Relaxed structures from a DFT study of the gas-phase protolysis NbCl3I2 + HI → NbCl2I3 + HCl

They can include metastable forms and fragments. Learned potentials proposed many of the starting structures.

A free molecule (3 Cl, 2 I and 1 Nb atoms, singlet), relaxed in ωB97X-D3(BJ):
6
pbc="F F F"
Nb -0.066 -0.005 0.041
Cl -1.978 -0.159 1.227
Cl -0.155 -2.255 -0.431
Cl 0.053 2.247 0.488
I 2.243 -0.344 1.179
I -0.096 0.516 -2.504

A free molecule (2 Cl, 3 I and 1 Nb atoms, singlet), relaxed in ωB97X-D3(BJ):
6
pbc="F F F"
Nb 0 0 0
Cl 0.299 1.973 1.141
Cl -0.299 -1.972 -1.142
I 1.954 0.625 -1.592
I 0.476 -1.332 2.177
I -2.43 0.706 -0.583
